## (021)-oriented orthorhombic La6Sn3O2 surface (Cmmm)
DFT-r2SCAN results
work function: 2.19 eV